| crystal | space group | method | result |
|---|---|---|---|
| MgPt15Zn4 | P4/mmm | r2SCAN meta-GGA | unscreened Drude plasma energy 5.85 eV; lowest bare plasma energy over all polarisations 5.45 eV; plasmonic figure of merit −ε′/ε″ at 633 nm 0.23; solar absorptance of an opaque sample 31 %; T_lum (film thickness 10 nm) 15 %; width of the hyperbolic frequency range 0.00 eV |
| orthorhombic Tm3Mg2Al2 | Cmmm | r2SCAN meta-GGA | unscreened Drude plasma energy 3.44 eV; lowest bare plasma energy over all polarisations 2.62 eV; lowest plasmon energy 13.35 eV; plasmonic figure of merit −ε′/ε″ at 633 nm 0.17; solar absorptance of an opaque sample 40 %; T_lum (film thickness 10 nm) 27 % |
| rhombohedral Mg4Pd5Bi4 | R3m | r2SCAN meta-GGA | unscreened Drude plasma energy 4.52 eV; lowest bare plasma energy over all polarisations 3.56 eV; lowest plasmon energy 13.17 eV; solar absorptance of an opaque sample 45 %; T_lum (film thickness 10 nm) 37 %; width of the hyperbolic frequency range 0.00 eV |
| orthorhombic MgWB4 | Immm | r2SCAN meta-GGA | unscreened Drude plasma energy 4.52 eV; lowest bare plasma energy over all polarisations 3.25 eV; lowest plasmon energy 23.52 eV; plasmonic figure of merit −ε′/ε″ at 633 nm 0.21; solar absorptance of an opaque sample 44 %; T_lum (film thickness 10 nm) 40 % |